Calculations on scission of surface-bound CH$_2$CN into surface-bound CH$_2$ and CN on the Ni/Si termination of NiSi(111) with harmonic transition-state theory on optB88-vdW//rev-vdW-DF2 (remark: the same calculation in rev-vdW-DF2 missed its lab check on barriers) yield a log10 of the reverse reaction rate per site in s⁻¹ at unit coverages and 300 °C of -1.3. Calculations on the reaction H2O* → OH* + H* on Ru(10-15) precovered with 5.9 C2H5 per nm² (1.35 nm² cell) with harmonic transition-state theory on optB88-vdW//rev-vdW-DF2 (remark: the same calculation in rev-vdW-DF2 missed its lab check on clean surfaces' barriers; the layer rearranges into a lower form than its reference; the layer has a lower arrangement that the search missed; the search may have missed a lower arrangement of the layer) yield a log10 of the reverse reaction rate per site in s⁻¹ at unit coverages and 300 °C of 2.4.